Q: What does PET-OMAD-S (machine-learned potential) give for Tl<sub>2</sub>Se (thallium(I) selenide) (#194) (external pressure of 0.5 GPa) (remark: without LO-TO splitting)?
A: The top zone-centre optical mode is 98 cm-1.

Task: estimate the PET-OMAD-S (machine-learned potential) result for LaAuO<sub>2</sub> (#166) (remark: without LO-TO splitting).
Answer: top zone-centre optical mode 615 cm-1

Task: estimate the DFT (LDA) result for InB<sub>5</sub>N<sub>5</sub>P (#156) (remark: doubtful: it includes the strain energy of another functional's geometry).
Answer: ΔH<sub>f</sub> -0.35 eV/atom

Task: estimate the DFT (LDA) result for ordered Cd<sub>0.5</sub>Hg<sub>0.5</sub>S (#156) (+1.5% equibiaxial strain in (0001)).
Answer: min. optical phonon freq. at Γ (imag. as negative) 31.34 cm-1

Task: estimate the DFT-PBE result for NiAs-type RhBi (#194) (in the NiBi lattice).
Answer: mean density of states in a window of roughly ±0.2 eV centred on E<sub>F</sub> 0.590 states/eV per atom and Fermi-surface average of v<sub>F</sub> 6.651 10⁵ m/s

Q: What does DFT-PBE give for LuIn2GaO6 (P-6m2)?
A: The elastic constant C<sub>44</sub> is 61.63 GPa, the Hill-averaged Poisson ratio is 0.341, the longitudinal wave speed c<sub>L</sub> in a polycrystal is 5.534 km s⁻¹, the polycrystalline shear wave velocity is 2.720 km s⁻¹ and the elastic Debye temperature θ<sub>D</sub> is 384.2 K.

Q: What does DFT-PBE give for PbZnTe<sub>2</sub> (#186)?
A: The ΔH<sub>f</sub> is -0.31 eV/atom.

Task: estimate the vdW-DF-C09 result for CoPt3Ni2Si3 (P3m1).
Answer: net spin moment 0.21 μ_B/atom

Task: estimate the DFT-PBE result for TiNbNi4Al2 (P4/mmm) (on the lattice of TiNbRu4Al2).
Answer: mean density of states in a window of roughly ±0.2 eV centred on E<sub>F</sub> 0.906 states/eV per atom

Q: What does DFT (LDA) give for Ca<sub>2</sub>In<sub>2</sub>O<sub>5</sub> (#46)?
A: The ΔH<sub>f</sub> is -2.54 eV/atom.

Task: estimate the HSE06@PBE result for Pd3Nb2Se8 (Pbam) (-2% biaxial strain in the (001) plane).
Answer: theoretical E<sub>g</sub> 0.91 eV

Q: What does DFT-PBE give for L10 PdZn (P4/mmm) (+1% uniaxial strain along [100])?
A: The mean density of states in a window of roughly ±0.2 eV centred on E<sub>F</sub> is 0.236 states/eV per atom, the Fermi-surface average of v<sub>F</sub> is 10.06 10⁵ m/s, the energy difference ΔE with respect to the unstrained lattice is 0.626 meV per atom and the applied uniaxial stress (σ > 0 for tension) is 1.286 GPa.

Q: What does r2SCAN+D3(BJ) give for MgSn<sub>5</sub>O<sub>6</sub> (#99) (+1.5% equibiaxial strain in (001))?
A: The reciprocal of the direction-averaged inverse hole effective mass is 1.417 m₀, the energy difference ΔE with respect to the unstrained lattice is 4.257 meV per atom and the direction-averaged in-plane stress σ<sub>ip</sub> (positive for tension) is 2.730 GPa.

Q: What does DFT (r2SCAN) give for CoAgAl<sub>2</sub> (#123)?
A: The net spin moment is 0.15 μ_B/atom.

Task: estimate the HSE06@PBE result for La<sub>2</sub>S<sub>2</sub>Te (#139) (external pressure of 4 GPa).
Answer: theoretical minimum direct energy gap 1.804 eV

Q: What does DFT-PBE give for Ca<sub>2</sub>TiSnO<sub>6</sub> (#87) (remark: without LO-TO splitting)?
A: The top zone-centre optical mode is 771 cm-1.

Task: estimate the DFT-PBE result for ScRuNi<sub>2</sub>O<sub>6</sub> (#146) (in the ScRuFe<sub>2</sub>O<sub>6</sub> lattice).
Answer: mean density of states in a window of roughly ±0.2 eV centred on E<sub>F</sub> 0.725 states/eV per atom, electron spin polarization in an energy window around E<sub>F</sub> -4.01 % and largest local magnetic moment (spin contribution) 1.341 μ_B

Task: estimate the DFT (r2SCAN) result for zinc-blende beryllium sulfide.
Answer: average ε<sub>∞</sub> 4.940, long-wavelength refractive index n<sub>∞</sub> averaged over polarisation directions 2.223 and refractive index difference n<sub>e</sub> − n<sub>o</sub> 0.000

Q: What does DFT-PBE give for In<sub>2</sub>GaAs<sub>3</sub> (#119) (-1.6% equibiaxial strain in (001))?
A: The V/N is 27.1 Å^3/atom.

Task: estimate the DFT-PBE result for ZrCuInBi (P4/nmm) (-1% biaxial strain in the (001) plane).
Answer: V/N 21.2 Å^3/atom

Task: estimate the DFT (r2SCAN) result for Ba<sub>3</sub>Zr<sub>2</sub>TiO<sub>9</sub> (#123) (+1% [110] uniaxial strain, lateral dimensions fixed).
Answer: theoretical E<sub>g</sub> 2.20 eV

Task: estimate the DFT (r2SCAN) result for CsKGe<sub>2</sub>Br<sub>6</sub> (#6) (-3% [100] uniaxial strain).
Answer: energy difference ΔE with respect to the unstrained lattice 1.932 meV per atom and applied uniaxial stress (σ > 0 for tension) -0.559 GPa

Q: What does optB88-vdW give for a two-dimensional crystal of CoBr<sub>2</sub> (cobalt bromide)?
A: The electron work function is 5.94 eV.

Q: What does DFT (r2SCAN) give for a two-dimensional crystal of TlGaSSe (remark: doubtful)?
A: The EA is 4.50 eV.